r2SCAN+rVV10 gives the reaction [C4H9S]* + Ru(C6H6)(chd) → [C4H9S]Ru(C6H6)* + chd (Ru(C6H6)(chd) = (benzene)(1,3-cyclohexadiene)ruthenium) at a full inhibitor layer of butanethiol (bound by BuSH → C4H9S* + ½ H2; 5.6 per nm²), less one molecule per cell, on clean TiN(100) (supercell area of 1.78 nm²) (remark: not checked against measurements; the reference layer relaxed to a lower form) an overall reaction energy, separated reactants to separated products of 2.42 eV.
DFT (PBEsol) predicts that carbon at the Σ13 (320)[001] symmetric tilt boundary of face-centered cubic Cu (one impurity atom per 0.69 nm²) (remark: only its sign in r2SCAN was checked against measurements) has a Rice-Wang change in work of separation per solute atom, solute at its most stable site on either fracture surface (negative if embrittling) of -0.01 eV.
a mean-field microkinetic model on RPBE//rev-vdW-DF2 (worse than guessing on published processes) predicts that a thermal ALD recipe for CoSi2 that doses cobalt 2,4-pentanedionate (Co(acac)3) and then Si2H6 onto the Si-terminated CoSi2(111) substrate (doses: 10 Pa for 2 s then 100 Pa for 10 s, with 5 s purges, acac: acetylacetonate) (remark: this model missed its lab check; growth from the precursor alone may be false; the model has no sink for the precursor's carbon, so any that stays limits growth; no growth of CoSi2; that may be false, as this functional puts deposition too far uphill) has a net Co gain per ALD cycle at a substrate temperature of 100 °C of 0.00 atoms/nm², a net Si gain per ALD cycle at a substrate temperature of 100 °C of 0.00 atoms/nm², a net Co gain per ALD cycle at a substrate temperature of 200 °C of 0.00 atoms/nm², a net Si gain per ALD cycle at a substrate temperature of 200 °C of 0.00 atoms/nm², a net Co gain per ALD cycle at a substrate temperature of 300 °C of 0.00 atoms/nm² and a net Si gain per ALD cycle at a substrate temperature of 300 °C of 0.00 atoms/nm².
r2SCAN meta-GGA predicts that Mg interstitial in a-SiBCN with 8% H (ground-state site in each structural model, averaged over models) (remark: not checked against measurements; the glass is a bond-switching model; the guest binds to a flaw of the glass in some cells; a charge between them is left out, as it didn't stay on the guest) has a (2+/0) CTL above the VBM of 0.08 eV.
RPBE predicts that a Ta monomer on W(110) (remark: the same calculation in r2SCAN+rVV10 missed its lab check on metal adatoms) has an energy change on adsorbing an isolated atom on the surface (negative if bound) of -6.774 eV.
HSE06 on r2SCAN+rVV10 geometries predicts that rock salt-type AlN:Mg,V (33.3% Mg, 16.7% V, relative to all cations) (relaxed lattice parameters and positions (zero stress), one Al24Mg16V8N48 SQS, no configurational averaging) (remark: the same calculation in r2SCAN+rVV10 missed its lab check) has a ΔE vs. wurtzite (B4) of 75.6 meV per formula unit.
LAK on r2SCAN geometries gives an In atom (neighbours O at 2.02, 2.06, 2.09 and 2.10 Å; nearest metal In at 3.08 Å; 2.66 Å from the defect) at an O vacancy (charge +1; the missing O was bonded to 1 In and 2 Zn; nearest metals Zn at 1.9 Å, Zn at 2.0 Å, In at 2.7 Å, Ga at 3.6 Å and Zn at 3.6 Å) in a-InGaZnO4 cooled at a rate of 270 × 10¹² K/s (remark: not checked against measurements; a learned potential made the glass; the isotropic part lacks core polarization; this form is never the stable one in HSE06) an isotropic ¹¹⁵In HFCC of 22.2 MHz, a ¹¹⁵In hyperfine coupling tensor principal component (smallest in magnitude) of 19.4 MHz, a ¹¹⁵In HFCC (intermediate-magnitude principal component) of 20.5 MHz and a principal hyperfine parameter A_ii of ¹¹⁵In (largest in magnitude) of 26.6 MHz.
DD-PBE0 on HSE06 geometries predicts that a complex of antimony on a lattice site and zinc on a lattice site (Sb_Si–Zn_Si) in Si (charge 0, spin 1/2, about Cs symmetry, nucleus: Si with 4 Si at 2.35 to 2.36 Å, 3.79 Å from the atom with the most spin, mean of 2 alike, the higher in isotropic coupling's size of 2 such) (remark: probably depends on the cell's size; the isotropic part lacks core polarization) has an isotropic part of the ²⁹Si hyperfine tensor of -5.31 MHz and an A_dip(²⁹Si) (A∥ = A_iso + 2A_dip) of -2.70 MHz.
RPBE on r2SCAN geometries predicts that an La atom dissolved interstitially in amorphous Ta2N (geometry-optimized from the largest cavities, site average) (remark: the same calculation in r2SCAN missed its lab check; a learned potential made the glass; other atoms move most in some hops; the glass settled further at some sites; single hops understate the barrier to diffusion) has an E_m of the easiest single hop of 1.87 eV and an E_sol at the saddle point of the easiest hop, referenced to bulk La of 3.08 eV.
HSE06 on r2SCAN+rVV10 geometries gives Ge:Hf0.5Zr0.5O2 in the antipolar Pbca phase, 6.25 cation% Ge (epitaxially strained to the (111) plane of the polar phase at 0% biaxial strain, in its own lowest-energy orientation, single Hf15Zr15Ge2O64 SQS) (remark: not checked against measurements) a calculated E_g (counting any defect levels) of 5.06 eV.
PBEsol + Boltzmann transport with a constant mean free path predicts that B2 LuZn (Pm-3m) (r2SCAN structure) (remark: not checked against measurements) has an orbital contribution to the transverse MR ratio (3-axis avg., B·λ = 100 T·nm) of 1.6 %, an orbital contribution to the transverse MR ratio (3-axis avg., B·λ = 1000 T·nm) of 26 %, a longitudinal orbital MR (three-axis average, field × mean free path = 100 T nm) of 0.56 % and a longitudinal orbital MR (three-axis average, field × mean free path = 1000 T nm) of 9.1 %.
r2SCAN+rVV10 predicts that the reaction As-Se + H2O → As-OH + H-Se of one molecule with one As-Se bond in As2Se3 in the amorphous state (before the molecule approaches to attack As with 3 Se neighbours, at one 2.52 Å bond chosen for a low-lying transition state, the departing Se joined to 2 As at 87° to the bond) (remark: a learned potential made the glass) has an attacked-As Bader charge of 0.54 e and a net Bader charge on the departing Se of -0.42 e.
B2GP-PLYP-D3(BJ)//ωB97X-D3(BJ) gives cleavage of the BH(CO)–H bond in gas-phase BH2(CO) (remark: not checked against measurements) a ΔE_diss(0 K) of 3.81 eV.
RPBE predicts that the (21-33) twin boundary in hcp Ti (remark: the same calculation in r2SCAN missed its lab check; a lower structure may exist; may depend on the cell's size; the boundary is a wide layer) has an excess energy of the grain boundary per unit area of 0.738 J m-2.
CCSD(T)//PBE0-D3(BJ) predicts that the gas-phase reaction AlEt3(OMe2) → AlEt3 + Me2O has a reaction enthalpy for bond cleavage at 298 K of 87.7 kJ/mol.
r2SCAN+rVV10 predicts that an uncharged 180° domain wall in an NbOI2-type monolayer of NbOI2 (started between two pairs of chains, two walls per 2 cells) (remark: not checked against measurements; the wall may be at a saddle, and functionals differ widely) has a σ_DW (negative if stripe domains are more stable) of 0.03 meV/Å and a ratio of the peak polar displacement between domain walls to that of the monodomain layer of 0.98.
rev-vdW-DF2 gives the reaction Rh(C2H4)2(Cp)* → Rh(C2H4)2* + (Cp)* on Al/Rh-terminated RhAl(110) (remark: this method missed its lab check; the saddle is mainly another motion than the bond's breaking) a forward activation barrier from the adsorbed reactant of 1.08 eV and a transition-state energy referenced to the vapour-phase reactant of 0.30 eV.
detailed balance with unit sticking on r2SCAN+rVV10//rev-vdW-DF2 gives adsorbed MoOBr4 on Mo(321) (remark: the same calculation in rev-vdW-DF2 missed its lab check on binding energies; some starts fell apart, so it may be short-lived) a log10 of the desorption rate constant in s⁻¹ at 200 °C of -60.0, a log10 of the desorption rate constant in s⁻¹ at 300 °C of -46.5 and a log10 of the desorption rate constant in s⁻¹ at 400 °C of -37.1.
r2SCAN+rVV10 gives the reaction P-O + NH3 → P-NH2 + H-O of one molecule with one P-O bond in phosphosilicate glass (PSG) with P:Si = 1:8 (Si32P4O74 model) (one typical scissile bond of 1.57 Å, first coordination shell of the attacked P: 4 O, of the leaving O: 1 P and 1 Si subtending 134°) (remark: not checked against measurements; the glass is a bond-switching model) an E(pre-reaction complex) − E(empty glass) − E(free molecule) of -0.45 eV.
ωB97M-V//ωB97X-D3(BJ) predicts that dissociative ionization of gas-phase SeH(SH) by electron impact to give Se(SH)⁺ + H + 2e⁻ (remark: not checked against measurements; a ground state's spin is unsure) has a reaction threshold energy from thermochemistry at 0 K of 11.92 eV.
r2SCAN-D4//ωB97X-D3(BJ) gives the gas-phase ion-pair formation e⁻ + CoCl2(NMe3) → CoCl2⁻ + NMe3⁺ + e⁻ (remark: not checked against measurements) a reaction threshold energy from thermochemistry at 0 K of 6.27 eV.
HSE06 hybrid DFT gives iridium in an interstitial position (Ir_i) in GaN (lowest-energy configuration for each charge state) (remark: not checked against measurements) a ΔE^f (q = +1, E_F = E_v, hydrostatic, ΔV/V_0 = -1.5%) of 418 meV, a ΔE^f (q = +1, E_F = E_v, hydrostatic, ΔV/V_0 = +1.5%) of -403 meV, a formation energy at -2% (001) biaxial strain relative to the unstrained crystal, charge state +1, Fermi level at the valence band maximum of 765 meV, a formation energy at +2% (001) biaxial strain relative to the unstrained crystal, charge state +1, Fermi level at the valence band maximum of -596 meV, a ΔE_form (-1% strain, uniaxial stress ∥ [100], q = +1, E_F at VBM, most stable orientation) of 162 meV and a ΔE_form (+1% strain, uniaxial stress ∥ [100], q = +1, E_F at VBM, most stable orientation) of -94 meV.
harmonic transition-state theory on rev-vdW-DF2 predicts that the reaction HI* → H* + I* on Al/Ni-terminated NiAl(110) precovered with 10.7 O per nm² (A = 0.94 nm²) (remark: this method missed its lab check on clean surfaces' barriers; the surface itself rearranges; the saddle is mainly another motion than the bond's breaking) has a log₁₀(k_−1/s⁻¹), reverse step, per site with θ = 1 for each reacting adsorbate, T = 300 °C of 0.9.
r2SCAN-D4/SMD//B3LYP-D4 gives F⁻-induced Si–N bond scission in Si(NHSiH3)F2-NHSiH3 (a cluster representing silicon nitride) in water (3 extra explicit H2O, [etchant] = 1 M, associative pathway) (remark: this method missed its lab check) a ΔG(INT3, adduct) vs. separated reactants at 25 °C of -0.3 kJ/mol, a free energy of the Si–N bond-breaking transition state TS4 relative to the isolated reactants at 25 °C of 4.7 kJ/mol and a free energy of the product complex with respect to the isolated reactants at 25 °C of -38.9 kJ/mol.
transition-state theory on CCSD(T)//PBE0-D3(BJ) gives the gas-phase reaction Pt(MeCp)Me3 + HF → PtMe3F + MeCpH (remark: not checked against measurements; the saddle lies below the separated products; the barrier from the reactants' complex may be much higher) a lg(k′/s⁻¹) at 200 °C and 100 Pa coreactant partial pressure, pseudo-first-order of -6.1, a lg(k′/s⁻¹) at 300 °C and 100 Pa coreactant partial pressure, pseudo-first-order of -4.6 and a lg(k′/s⁻¹) at 400 °C and 100 Pa coreactant partial pressure, pseudo-first-order of -3.5.
r2SCAN+rVV10 predicts that wurtzite AlN co-doped with Zn (8.33% of cation sites) and Ti (8.33% of cation sites) ((0001) film, equibiaxial strain +1%, one SQS realization, cell contents Al40Zn4Ti4N48) has a mean Born effective charge of Al, ⊥ c of 2.60 e, a mean Z*_33 of Al (3 ∥ c) of 2.77 e, a mean Born effective charge of Zn, ⊥ c of 1.80 e, a mean Z*_33 of Zn (3 ∥ c) of 2.08 e, a mean Born effective charge of Ti, ⊥ c of 3.38 e and a mean Z*_33 of Ti (3 ∥ c) of 4.12 e.
PBEsol on r2SCAN geometries gives an Zr atom dissolved interstitially in amorphous Ti37Al27C36 (geometry-optimized from the largest cavities, site average) (remark: the same calculation in r2SCAN missed its lab check; a learned potential made the glass; the glass settled further at some sites; single hops understate the barrier to diffusion) an E_m of the easiest single hop of 1.43 eV and an E_sol at the saddle point of the easiest hop, referenced to bulk Zr of 0.50 eV.
RPBE//r2SCAN+rVV10 predicts that the reaction MoCl5 → MoCl4* + Cl* (dissociative adsorption) on uncovered Au(111) surface (surface supercell of 1.16 nm²) (remark: not checked against measurements) has an E_ads before reaction (negative = bound) of 0.75 eV, an E(product) − E(separated reactants) of 1.07 eV and an energy of reaction from isolated reactants to product, at the best site identified of 1.05 eV.
PBE0-D3(BJ)//ωB97X-D3(BJ) predicts that the gas-phase dissociative ionization e⁻ + Nb(NtBu)Cl2 → Nb(NtBu)Cl⁺ + Cl + 2 e⁻ (remark: not checked against measurements) has a reaction threshold energy from thermochemistry at 0 K of 11.69 eV.
r2SCAN with semicore states predicts that an O atom (bonded to 2 In and 2 Zn at 1.92 to 2.35 Å) in amorphous multicomponent oxide with In, Ga and Zn cations in a mole ratio of 4:2:3 (defect-free quenched configuration #4) (remark: such values missed their lab check; a learned potential made the glass) has a ¹⁷O quadrupolar coupling constant C_Q of 4.51 MHz.
DFT (PBEsol) predicts that rutile-structured TiO2 with Ti-site co-substitution of 1 Al and 1 Ta per 8-f.u. supercell ((110) film with in-plane lattice fixed to MoO2, most favorable arrangement found, space group Cm, No. 8) (remark: not checked against measurements; for one orientation of the dopants) has a strain energy with respect to the stress-free structure of 170.5 meV per formula unit, an average biaxial stress (+ tensile, − compressive) of -9.3 GPa, a basal-parameter misfit strain imposed on the film plane (+ tensile, − compressive) of 5.52 % and an in-plane misfit strain from the c lattice constant (tensile positive) of -5.96 %.
r2SCAN-D4//ωB97X-D3(BJ) predicts that gaseous Ru(CO)4(CNMe) (name: tetracarbonyl(methyl isocyanide)ruthenium) (remark: not checked against measurements) has a vertical IP of 7.86 eV, an adiabatic ionization potential of 7.00 eV, an adiabatic EA with the anion optimized to a complex of weakly interacting fragments of 0.81 eV and a vertical detachment energy (VDE) of the anion as a loosely bound fragment complex of 2.98 eV.